First-principles data

[HSE06 on r2SCAN geometries] amorphous InGaZnO4 of low density (5.24 g/cm³), O atom (neighbours Zn at 1.92 Å (which has 4 O), In at 2.16 Å (5 O), In at 2.38 Å (4 O), In at 2.41 Å (6 O); 2.63 Å from the defect) at an O vacancy holding one H (charge 0; as H on metal; the missing O was bonded to 2 In and 2 Zn; nearest metals In at 2.1 Å, Zn at 2.4 Å, In at 2.4 Å, Zn at 2.6 Å and Ga at 4.1 Å) (remark: not checked against measurements; a learned potential made the glass; this form is never the stable one in HSE06): isotropic ¹⁷O hyperfine constant a_iso = -52.7 MHz, principal value of A(¹⁷O) with the smallest magnitude = -40.5 MHz, intermediate-magnitude principal value of the ¹⁷O hyperfine tensor = -41.1 MHz, ¹⁷O hyperfine tensor eigenvalue of greatest magnitude = -76.4 MHz